## aqueous Si-Ge scission with F⁻ as the etching species (SiF3-Ge(SiH3)3 cluster for SiGe), extra explicit waters: 3, etchant: 1 M, mechanism: associative
ωB97M-V/SMD//B3LYP-D4 results
remark: this method missed its lab check; no saddle was found, so a constrained structure stands in for it
Gibbs energy of the first transition state relative to the separated reactants (Si-F forms, 25 °C): 26.3 kJ/mol

## wurtzite GaN, Be-for-Ga substitution, charge 0, spin 1/2, about C3v symmetry, nucleus: N with 1 Be at 1.71 Å and 3 Ga at 1.95 to 1.97 Å, 3.31 Å from the atom with the most spin, mean of 3 alike
HSE06 results
principal ¹⁴N hyperfine value (smallest in size): 0.32 MHz
principal ¹⁴N hyperfine value (middle in size): 0.33 MHz
principal ¹⁴N hyperfine value (largest in size): 3.61 MHz
core-polarization part of the isotropic ¹⁴N hyperfine coupling: -1.00 MHz

## the reaction CH3N(C)CH2CHCH2* → CH3N(C)CH2CCH2* + H* on Ni(111)
RPBE//rev-vdW-DF2 results
remark: not checked against measurements
reaction energy (each species adsorbed separately): 0.24 eV

## Al(C2H5)Cl adsorbed on Al/Ru-terminated RuAl(110)
rev-vdW-DF2 results
Al-Cl bond length within the adsorbate: 2.26 Å

## amorphous indium gallium zinc oxide with an atomic ratio of In:Ga:Zn = 2:3:1, In atom (with a share of the trapped electrons; neighbours O at 2.08, 2.22, 2.25 and 2.56 Å; nearest metal Ga at 2.68 Å; 5.34 Å from the defect) at interstitial H (charge -1; as a hydroxyl; nearest metals Ga at 2.6 Å, Ga at 2.6 Å, Ga at 2.8 Å, Ga at 3.4 Å and Zn at 3.4 Å)
r2SCAN ΔSCF results
remark: not checked against measurements; a learned potential made the glass; it may ionize in a larger cell; metals trap two of the electrons, and in HSE06 such forms are almost never as stable as charge +1; without the cell's charged background, about 0.2 eV higher per unit of positive charge
core-level In 3d binding-energy shift (relative to its element's mean in the defect-free film): -0.77 eV

## a free-standing (110) film of 4 cation layers cut from non-polar orthorhombic (Pbcn) Hf0.5Zr0.5O2, indexed on a 5.0 × 5.7 × 5.2 Å cell, Hf and Zr in alternate planes, with 2 H2O taken up on each face per 39 Å² cell
r2SCAN+rVV10 results
remark: not checked against measurements
surface stress along the cell's 5.21 Å edge (positive if tensile): -0.42 N/m
surface stress perpendicular to the cell's 5.21 Å edge (positive if tensile): 0.26 N/m
magnitude of the shear surface stress along the cell's 5.21 Å edge: 0.07 N/m

## ordered Ga0.875Al0.125As in F-43m, Co-for-Al substitution, alloy with an ordered atomic arrangement
r2SCAN with HSE06 band edges results
remark: spin-orbit coupling matters here, and is left out; less sure for a partly filled d or f shell; this method missed its lab check
transition level above valence band (0/-1): 0.21 eV
transition level below conduction band (0/-1): 1.27 eV

## sapphire (Al2O3), Al vacancy adjacent to a Hf-for-Al substitution, charge state -2
r2SCAN results
remark: such values missed their lab check
initial-state O 1s binding-energy shift from the perfect crystal (one atom 1.1 Å from the defect's centre): -0.26 eV
initial-state O 1s binding-energy shift from the perfect crystal (one atom 1.8 Å from the defect's centre): -0.82 eV
initial-state O 1s binding-energy shift from the perfect crystal (one atom 2.0 Å from the defect's centre): -0.74 eV
initial-state O 1s binding-energy shift from the perfect crystal (one atom 2.2 Å from the defect's centre): -0.82 eV
initial-state O 1s binding-energy shift from the perfect crystal (one atom 2.4 Å from the defect's centre): -0.86 eV
initial-state O 1s binding-energy shift from the perfect crystal (one atom 2.7 Å from the defect's centre, the lower in value of 2 sorts there): -0.78 eV